Computed values

| Crystal | Space group | System | experimental value | Functional | Remark | Result |
|---|---|---|---|---|---|---|
| Ti2TcCo | Fm-3m, no. 225 | - | - | r²SCAN | - | volume 13.9 Å³ per atom |
| orthorhombic Bi2WO6 | Pca2_1, no. 29 | - | - | r2SCAN+rVV10 | - | shear modulus G 56 GPa; tensile modulus 129 GPa |
| Sr5Rh14B10 | Fmmm, no. 69 | (105) surface plane | - | r²SCAN | - | workfunction 3.21 eV |
| HfSe3 | P2_1/m, no. 11 | - | - | r2SCAN+rVV10 | - | mass density 7.30 g/cm^3; signed distance to the hull of all other phases (positive above) -14 meV atom⁻¹; cohesion energy 4.87 eV/atom |
| SrCrHf7O16 | P1 | - | - | PBE0 | the magnetic order is undecided | largest local moment 3.05 Bohr magnetons; volume magnetization μ0M 0.15 T; lowest energy among non-FM spin configurations, referenced to FM 0.0 meV per magnetic atom |
| Bi4P3Te | Pm | - | - | r2SCAN+rVV10 | - | volume 27.8 Å³ per atom |
| Mn4FeGa | Cm, no. 8 | - | - | r²SCAN | - | Wulff-averaged surface energy 1.70 J m-2; percentage area of the main crystallographic form in the equilibrium habit 29 %; particle flatness (Wulff model) 1.02; elongation of the Wulff shape 1.071; Wadell sphericity of the Wulff polyhedron 0.94; 5 nm particle formation energy 0.103 eV/atom |
| Zr3TaN4 | Pm-3m, no. 221 | (310) surface plane | - | r²SCAN | - | surface energy σ 1.94 J m-2 |
| TlZrF5 | P2_1/c, no. 14 | - | density 6.12 g/cm³ (single crystal) | r²SCAN | - | mass density 6.18 g/cm^3; signed distance to the hull of all other phases (positive above) -18 meV atom⁻¹; cohesion energy 5.21 eV/atom |
| Ti3Nb2Ge3 | P6_3/mcm, no. 193 | (10-10) surface plane | - | r²SCAN | - | surface energy σ 2.03 J m-2 |
| Ru | Fm-3m | - | - | r²SCAN | - | mean formation energy of a set of vacancies 2.63 eV |
| Bi3SbTe2 | P-3m1, no. 164 | - | - | r2SCAN+rVV10 | - | mass density 8.11 g/cm^3; signed distance to the hull of all other phases (positive above) 7 meV atom⁻¹; cohesion energy 2.73 eV/atom; total DOS at the Fermi energy 0.03 per eV per atom |
| Cr3C2 | Cmcm | (011) surface | - | r2SCAN+rVV10 | - | surface energy σ 2.34 J m-2 |
| TiSi2O6 | C2/c, no. 15 | - | - | r2SCAN+rVV10 | - | bulk modulus B0 117 GPa |
| CsGaS3 | P2_1/c, no. 14 | - | - | a learned potential, on slabs that it relaxed and DFT didn't | - | area-weighted surface energy of the Wulff shape (MLIP-relaxed slabs, no DFT relaxation) 0.24 J m-2; relative area of the predominant {hkl} family on the equilibrium crystal shape (ECS), from MLIP-optimized slabs without DFT reoptimization 52 %; equilibrium crystal shape (ECS) flatness (slabs relaxed by ML potential, not DFT) 1.07; elongation of the Wulff construction from slabs optimized with a machine learning interatomic potential but not with DFT 3.12; Wulff shape sphericity (MLIP-relaxed slabs, no DFT relaxation) 0.79 |
| CoCd4Zn3Sn8Sb16 | I-4, no. 82 | - | - | r2SCAN+rVV10 | - | E_form -0.03 eV/atom |